wurtzite AlN (P6<sub>3</sub>mc, hexagonal), O–Sc defect pair (O<sub>N</sub>–Sc<sub>Al</sub>), charge 0, spin 1/2, about C1 symmetry, nucleus: N with 4 Al at 1.87 to 1.90 Å, 3.6 Å from the atom with the most spin; r2SCAN on HSE06 geometries (remark: in a test radical the isotropic part was over 25% off the all-electron value); a<sub>iso</sub>(¹⁴N) 28.6 MHz; ¹⁴N dipolar HFCC A<sub>dip</sub> (A∥ = A<sub>iso</sub> + 2A_dip) 1.73 MHz
h-BN (P63/mmc), vacancy of B, at the measured lattice, charge 0, spin 1/2, about C2v symmetry, nucleus: N with 3 B at 1.44 to 1.45 Å, 2.38 Å from the atom with the most spin, mean of 4 alike; DD-PBE0 on HSE06 geometries (remark: may be spin-contaminated); a<sub>iso</sub>(¹⁴N) 13.0 MHz; ¹⁴N dipolar HFCC A<sub>dip</sub> (A∥ = A<sub>iso</sub> + 2A_dip) 2.70 MHz; spin density integrated over the atom's Voronoi cell 0.041 electrons
alpha-GaN, Ta replacing Ga, charge +1, spin 1/2, about Cs symmetry, nucleus: N with 3 Ga at 1.98 Å and 1 Ta at 2.05 Å, 2.05 Å from the atom with the most spin; HSE06; a<sub>iso</sub>(¹⁴N) -3.96 MHz; ¹⁴N dipolar HFCC A<sub>dip</sub> (A∥ = A<sub>iso</sub> + 2A_dip) 1.74 MHz; C<sub>Q</sub>(¹⁴N) -0.91 MHz; quadrupole asymmetry parameter 0.72; spin density integrated over the atom's Voronoi cell 0.050 electrons; l = 0 projected spin population in the atom's PAW sphere -0.001 electrons
β-N<sub>4</sub>Si<sub>3</sub>, Mg–Si defect pair (Mg<sub>Si</sub>–Si<sub>N</sub>), charge -2, spin 1/2, on the N site with 3 Si at a mean 1.74 Å, about Cs symmetry, nucleus: N with 2 Si at 1.65 to 1.66 Å and 1 Mg at 1.95 Å, 2.8 Å from the atom with the most spin, mean of 2 alike; r2SCAN on HSE06 geometries (remark: in a test radical the isotropic part was over 25% off the all-electron value); a<sub>iso</sub>(¹⁴N) 15.1 MHz; ¹⁴N dipolar HFCC A<sub>dip</sub> (A∥ = A<sub>iso</sub> + 2A_dip) 2.81 MHz
4H-SiC (P63mc), Ti on Si's site next to interstitial N, 4H polytype, charge 0, spin 1/2, on the quasi-cubic site of Si, about Cs symmetry, nucleus: N with 1 C at 1.34 Å, 1 Si at 1.67 Å and 1 Ti at 1.92 Å, part of the defect and with the most spin; DD-PBE0 on HSE06 geometries; a<sub>iso</sub>(¹⁴N) 16.8 MHz; ¹⁴N dipolar HFCC A<sub>dip</sub> (A∥ = A<sub>iso</sub> + 2A_dip) 25.5 MHz; spin density integrated over the atom's Voronoi cell 0.466 electrons
bixbyite In2O3 (Ia-3), interstitial N, charge +2, spin 1/2, about C1 symmetry, nucleus: N with 2 O at 1.34 Å and 1 In at 2.29 Å, part of the defect and with the most spin; DD-PBE0 on HSE06 geometries; a<sub>iso</sub>(¹⁴N) 39.9 MHz; ¹⁴N dipolar HFCC A<sub>dip</sub> (A∥ = A<sub>iso</sub> + 2A_dip) 39.4 MHz; C<sub>Q</sub>(¹⁴N) 4.82 MHz; spin density integrated over the atom's Voronoi cell 0.642 electrons